Simulation summary

## Sr5Ti4O13 member of the Ruddlesden-Popper homologous series, (001) film clamped to the lattice of SrRuO3, space group Ccc2, the ideal Ruddlesden-Popper cell's axes a ≤ b, single domain at 0 K and fixed strain
r2SCAN+rVV10 with PBEsol's Born charges and ε∞ results
remark: this method missed its lab check; functionals disagree on whether it's polar; the cell is polar, so this may be a frozen ferroelectric's response; its symmetry isn't settled
lowest principal static dielectric constant: 45.6
intermediate principal component of the diagonalized static dielectric tensor: 670
largest principal zero-frequency dielectric constant: 1420

## anatase TiO2 supercell of 8 formula units with 2 Sb substituting for Ti and 2 N for O, lowest arrangement found, stress-free, space group Pmm2, the ideal anatase cell's axes a ≤ b, single domain at 0 K and fixed strain
LDA results
remark: the same calculation in r2SCAN+rVV10 missed its lab check; functionals disagree over twofold along one direction; functionals disagree on whether it's polar; the cell is polar, so this may be a frozen ferroelectric's response
lowest principal static dielectric constant: 20.2
intermediate principal component of the diagonalized static dielectric tensor: 40.7
largest principal zero-frequency dielectric constant: 70.6

## perovskite SrTiO3 with 1 N for O and 1 F for O in 8 formula units, lowest arrangement found, stress-free, space group P1, pseudocubic axes a ≤ b ≤ c, single domain at 0 K and fixed strain
PBEsol results
remark: the same calculation in r2SCAN+rVV10 missed its lab check; a very soft mode makes the permittivity uncertain along one axis; functionals disagree on how polar it is; the cell is polar, so this may be a frozen ferroelectric's response; its symmetry isn't settled; omits the quantum motion that keeps real SrTiO3 non-polar
lowest principal static dielectric constant: 80.7
intermediate principal component of the diagonalized static dielectric tensor: 261
largest principal zero-frequency dielectric constant: 570

## (Sr, Ta) co-doped anatase TiO2 (1 Sr_Ti + 2 Ta_Ti in 8 f.u.), most stable configuration found, cell and ions fully relaxed, P1 symmetry, ideal anatase axes (a ≤ b), single-domain response at fixed strain, T = 0 K
r2SCAN+rVV10 with PBEsol's Born charges and ε∞ results
remark: this method missed its lab check; the cell is polar, so this may be a frozen ferroelectric's response
lowest principal static dielectric constant: 22.8
intermediate principal component of the diagonalized static dielectric tensor: 32.6
largest principal zero-frequency dielectric constant: 59.1

## rutile TiO2 with 1 Ti replaced by Mg and 1 oxygen vacancy in a supercell of 8 formula units, fully strained single-domain (101) epilayer on RuO2, lowest-energy configuration sampled, SG P1, axes as in ideal rutile, at 0 K and constant strain
PBEsol results
remark: the same calculation in r2SCAN+rVV10 missed its lab check; for one orientation of the dopants; the cell is polar, so this may be a frozen ferroelectric's response; undoped rutile TiO2 comes out much too soft
lowest principal static dielectric constant: 59.6
intermediate principal component of the diagonalized static dielectric tensor: 68.4
largest principal zero-frequency dielectric constant: 105

## Zr-alloyed RP Sr3Ti2O7 (2 Ti → Zr per 2 f.u.), lowest arrangement found, stress-free, space group P21, the ideal Ruddlesden-Popper cell's axes a ≤ b, single domain at 0 K and fixed strain
PBEsol results
remark: the same calculation in r2SCAN+rVV10 missed its lab check; a very soft mode makes the permittivity uncertain along one axis; functionals disagree on whether it's polar
lowest principal static dielectric constant: 23.8
intermediate principal component of the diagonalized static dielectric tensor: 43.8
largest principal zero-frequency dielectric constant: 105

## r-TiO2 (rutile phase), (101) film at +2% biaxial strain, space group P1, the ideal rutile cell's axes, single domain at 0 K and fixed strain
r2SCAN+rVV10 with PBEsol's Born charges and ε∞ results
remark: this method missed its lab check; its symmetry isn't settled; undoped rutile TiO2 comes out much too soft
lowest principal static dielectric constant: 146
intermediate principal component of the diagonalized static dielectric tensor: 185
largest principal zero-frequency dielectric constant: 445

## periodic (001) heterostructure of rutile-structured TiO2 and SnO2, 5 and 1 cation planes in turn, stress-free, space group Cmcm, the ideal rutile cell's axes a ≤ b, single domain at 0 K and fixed strain
r2SCAN+rVV10 with PBEsol's Born charges and ε∞ results
remark: this method missed its lab check; the rutile cell can't hold a distortion that may lower it; undoped rutile TiO2 comes out much too soft
lowest principal static dielectric constant: 98.6
intermediate principal component of the diagonalized static dielectric tensor: 209
largest principal zero-frequency dielectric constant: 261

## anatase-type TiO2 containing 1 oxygen vacancy and 2 Ti-site Er for every 8 formula units, most stable configuration found, cell and ions fully relaxed, P1 symmetry, ideal anatase axes (a ≤ b), single-domain response at fixed strain, T = 0 K
PBEsol results
remark: the same calculation in r2SCAN+rVV10 missed its lab check; the anatase cell is probably only metastable; the anatase cell is partly reconstructed
lowest principal static dielectric constant: 16.0
intermediate principal component of the diagonalized static dielectric tensor: 21.3
largest principal zero-frequency dielectric constant: 27.1

## rutile cell of 8 TiO2 formula units with substitution of 1 Lu for Ti and 1 F for O, minimum-energy arrangement among those tried, cell and ions relaxed to zero stress, Imm2, a ≤ b along the undistorted rutile axes, single-domain state, fixed cell, 0 K
PBEsol results
remark: the same calculation in r2SCAN+rVV10 missed its lab check; undoped rutile TiO2 comes out much too soft
lowest principal static dielectric constant: 66.4
intermediate principal component of the diagonalized static dielectric tensor: 90.8
largest principal zero-frequency dielectric constant: 134

## rutile-structured TiO2 with Ti-site Zr substitution (1 in 8 f.u.), monodomain C2/m phase under (001) epitaxial strain of -2%, referred to ideal rutile axes a ≤ b, fixed-strain response at 0 K
r2SCAN+rVV10 with PBEsol's Born charges and ε∞ results
remark: this method missed its lab check; functionals disagree on whether it's polar; undoped rutile TiO2 comes out much too soft
lowest principal static dielectric constant: 157
intermediate principal component of the diagonalized static dielectric tensor: 180
largest principal zero-frequency dielectric constant: 330

## rutile TiO2 with 2 Ti replaced by Al and 1 oxygen vacancy in a supercell of 8 formula units, most energetically favorable configuration examined, (110) film with 0% biaxial misfit strain, symmetry Cm, ideal rutile parent-cell axes a ≤ b, constant-strain monodomain response at 0 K
r2SCAN+rVV10 with PBEsol's Born charges and ε∞ results
remark: this method missed its lab check; undoped rutile TiO2 comes out much too soft
lowest principal static dielectric constant: 28.0
intermediate principal component of the diagonalized static dielectric tensor: 30.2
largest principal zero-frequency dielectric constant: 67.8

## perovskite-type BaTiO3 in which aluminum replaces 1 of the titanium atoms and fluorine replaces 1 of the oxygen atoms in 8 formula units, lowest-energy configuration found, relaxed at zero stress, space group Cm, pseudocubic axes a ≤ b ≤ c, single domain, clamped, 0 K
r2SCAN+rVV10 with PBEsol's Born charges and ε∞ results
remark: this method missed its lab check; functionals disagree over twofold along one direction; the cell is polar, so this may be a frozen ferroelectric's response
lowest principal static dielectric constant: 25.6
intermediate principal component of the diagonalized static dielectric tensor: 129
largest principal zero-frequency dielectric constant: 163

## perovskite modification of SrZrO3, (001)-oriented film under +1% biaxial strain, Pnma phase, pseudocubic axes with a ≤ b, single domain, constant strain, T = 0 K
r2SCAN+rVV10 with PBEsol's Born charges and ε∞ results
remark: not checked against measurements
lowest principal static dielectric constant: 33.7
intermediate principal component of the diagonalized static dielectric tensor: 35.3
largest principal zero-frequency dielectric constant: 42.0

## perovskite modification of SrHfO3, (111)-oriented film under +2% biaxial strain, space group P21/c, pseudocubic axes with a ≤ b ≤ c, single domain, 0 K, constant strain
PBEsol results
remark: not checked against measurements
lowest principal static dielectric constant: 29.3
intermediate principal component of the diagonalized static dielectric tensor: 35.3
largest principal zero-frequency dielectric constant: 38.2

## rutile TiO2 with 2 Sc for Ti and 2 F for O in 8 formula units, lowest arrangement found, stress-free, space group P1, the ideal rutile cell's axes a ≤ b, single domain at 0 K and fixed strain
LDA results
remark: the same calculation in r2SCAN+rVV10 missed its lab check; the cell is polar, so this may be a frozen ferroelectric's response; undoped rutile TiO2 comes out much too soft
lowest principal static dielectric constant: 44.1
intermediate principal component of the diagonalized static dielectric tensor: 65.5
largest principal zero-frequency dielectric constant: 66.2

## rutile TiO2 with 2 Ti replaced by Al and 1 oxygen vacancy in a supercell of 16 formula units, lowest arrangement found, (001) film clamped to the lattice of RuO2, space group Fmm2, the ideal rutile cell's axes a ≤ b, single domain at 0 K and fixed strain
r2SCAN+rVV10 with PBEsol's Born charges and ε∞ results
remark: this method missed its lab check; the rutile cell can't hold a distortion that may lower it; functionals disagree over twofold along one direction; functionals disagree on whether it's polar; the cell is polar, so this may be a frozen ferroelectric's response; undoped rutile TiO2 comes out much too soft
lowest principal static dielectric constant: 57.6
intermediate principal component of the diagonalized static dielectric tensor: 76.9
largest principal zero-frequency dielectric constant: 323

## perovskite SrTiO3 with 1 Y substituting for Ti and 1 H interstitial per 8 formula units, lowest-energy configuration found, zero stress, space group P1, pseudocubic axes a ≤ b ≤ c, single-domain response at 0 K and constant strain
r2SCAN+rVV10 with PBEsol's Born charges and ε∞ results
remark: this method missed its lab check; the cell is polar, so this may be a frozen ferroelectric's response; omits the quantum motion that keeps real SrTiO3 non-polar
lowest principal static dielectric constant: 34.0
intermediate principal component of the diagonalized static dielectric tensor: 68.0
largest principal zero-frequency dielectric constant: 90.6

## a (110) superlattice of rutile TiO2 and ZrO2, 1 and 3 cation planes in turn, stress-free, space group Pm, the ideal rutile cell's axes a ≤ b, single domain at 0 K and fixed strain
r2SCAN+rVV10 with PBEsol's Born charges and ε∞ results
remark: this method missed its lab check; the cell is polar, so this may be a frozen ferroelectric's response; undoped rutile TiO2 comes out much too soft
lowest principal static dielectric constant: 32.1
intermediate principal component of the diagonalized static dielectric tensor: 35.3
largest principal zero-frequency dielectric constant: 39.4

## rutile-structured TiO2 with Ti-site Sn substitution (1 in 8 f.u.), (001) film at -2% biaxial strain, space group Immm, the ideal rutile cell's axes a ≤ b, single domain at 0 K and fixed strain
LDA results
remark: the same calculation in r2SCAN+rVV10 missed its lab check; functionals disagree over twofold along one direction; functionals give different space groups; undoped rutile TiO2 comes out much too soft
lowest principal static dielectric constant: 138
intermediate principal component of the diagonalized static dielectric tensor: 157
largest principal zero-frequency dielectric constant: 275

## rutile-structured TiO2 with Ti-site Ge substitution (1 in 8 f.u.), commensurately strained (101) thin film on MoO2, film space group P1, ideal rutile frame, monodomain, mechanically clamped (constant strain), 0 K
LDA results
remark: the same calculation in r2SCAN+rVV10 missed its lab check; the cell is polar, so this may be a frozen ferroelectric's response; undoped rutile TiO2 comes out much too soft
lowest principal static dielectric constant: 60.3
intermediate principal component of the diagonalized static dielectric tensor: 116
largest principal zero-frequency dielectric constant: 230

## (110) MgO/CaO superlattice in the rock-salt structure, 2 and 2 cation planes in turn, stress-free, space group Pmmn, pseudocubic axes a ≤ b, single domain at 0 K and fixed strain
LDA results
remark: not checked against measurements; r2SCAN+rVV10 misses the rise in permittivity seen in real (Be,Mg)O films
lowest principal static dielectric constant: 12.1
intermediate principal component of the diagonalized static dielectric tensor: 12.7
largest principal zero-frequency dielectric constant: 35.0

## periodic (110) heterostructure of rutile-structured TiO2 and ZrO2, 3 and 1 cation planes in turn, stress-free, space group Pm, the ideal rutile cell's axes a ≤ b, single domain at 0 K and fixed strain
r2SCAN+rVV10 with PBEsol's Born charges and ε∞ results
remark: this method missed its lab check; the rutile cell can't hold a distortion that may lower it; functionals give different space groups; the cell is polar, so this may be a frozen ferroelectric's response; undoped rutile TiO2 comes out much too soft
lowest principal static dielectric constant: 27.1
intermediate principal component of the diagonalized static dielectric tensor: 107
largest principal zero-frequency dielectric constant: 179

## perovskite modification of SrTiO3, (001) film clamped to the lattice of SrIrO3, space group Ima2, pseudocubic axes a ≤ b, single domain at 0 K and fixed strain
LDA results
remark: the same calculation in r2SCAN+rVV10 missed its lab check; the cell is polar, so this may be a frozen ferroelectric's response; its symmetry isn't settled; omits the quantum motion that keeps real SrTiO3 non-polar
lowest principal static dielectric constant: 108
intermediate principal component of the diagonalized static dielectric tensor: 166
lower bound on the highest principal static permittivity: 200

## rutile TiO2 with 2 Ti replaced by Ga and 1 oxygen vacancy in a supercell of 8 formula units, lowest-energy config. found, (110) film strained to match MoO2, s.g. P1, ideal rutile axes a ≤ b, monodomain, 0 K, const. strain
r2SCAN+rVV10 with PBEsol's Born charges and ε∞ results
remark: this method missed its lab check; for one orientation of the dopants; the cell is polar, so this may be a frozen ferroelectric's response; undoped rutile TiO2 comes out much too soft
lowest principal static dielectric constant: 29.3
intermediate principal component of the diagonalized static dielectric tensor: 37.2
largest principal zero-frequency dielectric constant: 50.9

## rutile TiO2 with 2 La for Ti and 1 Mo for Ti in 8 formula units, lowest arrangement found, stress-free, space group P1, the ideal rutile cell's axes a ≤ b, single domain at 0 K and fixed strain
r2SCAN+rVV10 with PBEsol's Born charges and ε∞ results
remark: this method missed its lab check; the rutile cell is partly reconstructed; the cell is polar, so this may be a frozen ferroelectric's response; undoped rutile TiO2 comes out much too soft
lowest principal static dielectric constant: 15.1
intermediate principal component of the diagonalized static dielectric tensor: 21.4
largest principal zero-frequency dielectric constant: 72.3

## periodic (100) heterostructure of rutile-structured TiO2 and GeO2, 1 and 1 cation planes in turn, stress-free, space group Cmmm, the ideal rutile cell's axes, single domain at 0 K and fixed strain
PBEsol results
remark: the same calculation in r2SCAN+rVV10 missed its lab check; undoped rutile TiO2 comes out much too soft
lowest principal static dielectric constant: 26.7
intermediate principal component of the diagonalized static dielectric tensor: 38.1
largest principal zero-frequency dielectric constant: 179

## anatase TiO2 with 2 La for Ti and 2 interstitial Li in 8 formula units, lowest arrangement found, stress-free, space group P-1, the ideal anatase cell's axes a ≤ b, single domain at 0 K and fixed strain
LDA results
remark: the same calculation in r2SCAN+rVV10 missed its lab check; the anatase cell is partly reconstructed
lowest principal static dielectric constant: 25.6
intermediate principal component of the diagonalized static dielectric tensor: 36.5
largest principal zero-frequency dielectric constant: 53.7

## r-TiO2 (rutile phase), (110) film strained 25% of the way to the lattice of RhO2, space group Ima2, the ideal rutile cell's axes a ≤ b, single domain at 0 K and fixed strain
r2SCAN+rVV10 with PBEsol's Born charges and ε∞ results
remark: this method missed its lab check; its symmetry isn't settled; undoped rutile TiO2 comes out much too soft
lowest principal static dielectric constant: 275
intermediate principal component of the diagonalized static dielectric tensor: 387
largest principal zero-frequency dielectric constant: 860

## defective BaTiO3 in the perovskite structure with 1 O vacancy and 1 Ti-site Ba per 8 f.u., lowest-energy configuration found, relaxed at zero stress, space group Cm, pseudocubic axes a ≤ b ≤ c, single domain, clamped, 0 K
PBEsol results
remark: the same calculation in r2SCAN+rVV10 missed its lab check; a very soft mode makes the permittivity uncertain along one axis; the cell is polar, so this may be a frozen ferroelectric's response
lowest principal static dielectric constant: 20.1
intermediate principal component of the diagonalized static dielectric tensor: 71.9
largest principal zero-frequency dielectric constant: 113

## perovskite SrTiO3 with 2 Sc for Ti and 1 O vacancy in 8 formula units, lowest arrangement found, stress-free, space group P1, pseudocubic axes a ≤ b ≤ c, single domain at 0 K and fixed strain
r2SCAN+rVV10 with PBEsol's Born charges and ε∞ results
remark: this method missed its lab check; a very soft mode makes the permittivity uncertain along one axis; the cell is polar, so this may be a frozen ferroelectric's response; omits the quantum motion that keeps real SrTiO3 non-polar
lowest principal static dielectric constant: 87.8
intermediate principal component of the diagonalized static dielectric tensor: 128
largest principal zero-frequency dielectric constant: 207

## rutile-structured TiO2 with Ti-site Si substitution (1 in 8 f.u.), monodomain C2/m phase under (001) epitaxial strain of 0%, referred to ideal rutile axes a ≤ b, fixed-strain response at 0 K
r2SCAN+rVV10 with PBEsol's Born charges and ε∞ results
remark: this method missed its lab check; undoped rutile TiO2 comes out much too soft
lowest principal static dielectric constant: 78.0
intermediate principal component of the diagonalized static dielectric tensor: 91.9
largest principal zero-frequency dielectric constant: 119